Simulation summary

r2SCAN meta-GGA run on La3IrGa3Ge2 (P-62m) finished: mean imaginary part of the interband dielectric function from 800 to 2500 nm = 18
r2SCAN meta-GGA run on Sr2NiSn2 (C2/m, #12) finished: unscreened intraband plasma energy = 2.97 eV, minimum principal-axis bare plasma energy ħω_p,min = 1.99 eV, lowest plasmon energy = 11.60 eV, solar absorptance of an opaque sample = 52 %, visible light transmittance of a 10 nm film = 36 %, hyperbolic window width = 0.00 eV
r2SCAN meta-GGA run on Pd2CuBi (Fm-3m) finished: calculated VBM–CBM gap = 0.00 eV
r2SCAN meta-GGA run on V2Pd9Au (P4/mmm, #123) finished: ΔEf = -0.23 eV per atom
r2SCAN meta-GGA run on Sr2Zn4GaSi3 (P-4m2, #115) finished: volume = 19.2 Å3/atom
r2SCAN meta-GGA run on CaMgPd2In4 (Amm2) finished: reflectivity for light of wavelength 450 nm = 57 %, reflectivity for light of wavelength 550 nm = 58 %, reflectivity for light of wavelength 633 nm = 60 %, reflectivity for light of wavelength 650 nm = 62 %
r2SCAN meta-GGA run on Ti2NbSi (P4/mmm, #123) finished: Ti–Nb nearest-neighbor distance = 2.75 Å, Ti–Si nearest-neighbor distance = 2.75 Å
r2SCAN meta-GGA run on BaCaCuGe3 (Fmmm) finished: Ba 5d contribution to N(EF) in states per eV per Ba atom = 0.18, Ca 3d contribution to N(EF) in states per eV per Ca atom = 0.16, Cu 3d contribution to N(EF) in states per eV per Cu atom = 0.045, Ge 4s contribution to N(EF) in states per eV per Ge atom = 0.006, Ge 4p contribution to N(EF) in states per eV per Ge atom = 0.15
r2SCAN meta-GGA run on ZrAuIn (P63/mmc) finished: ΔEf = -0.51 eV per atom
r2SCAN meta-GGA run on MnFeCo2 (P4/mmm, #123) finished: C11 = 305 GPa, C12 = 137 GPa, C13 = 133 GPa, C33 = 298 GPa, C44 = 150 GPa, C66 = 149 GPa
r2SCAN+rVV10 shifted to the HSE06 gap run on C4H3BrN2O (P2_1/c, #14) finished: refractive index at 589 nm in a direction 36° from the a axis = 1.58, 589 nm refractive index for polarization 51° off the c-axis = 1.96, RI at 589 nm (along b) = 2.17
HSE06 hybrid DFT run on Ca11GaP9 (Iba2) finished: calculated Eg^dir = 2.33 eV, bandgap calculated with spin–orbit coupling (SOC) = 2.16 eV
r2SCAN meta-GGA run on V6PdSi (Pm-3, #200) finished: compression modulus = 206 GPa
r2SCAN meta-GGA run on Pt2Zn13 (P-1) finished: average Bader charge of Pt = -1.10 e, average Bader charge of Zn = 0.17 e
r2SCAN meta-GGA run on CaRu2GeSi (I4mm, #107) finished: color coordinate L* = 73, CIELAB a* = -1, CIELAB b* (+ yellow, − blue) = 7, colour coordinate C* (CIELAB) = 7
r2SCAN meta-GGA run on Ba6PdAg2N (P2_1/c, #14) finished: product of resistivity and electron mean free path along the least favourable axis = 50.2 ×10⁻¹⁶ Ω m²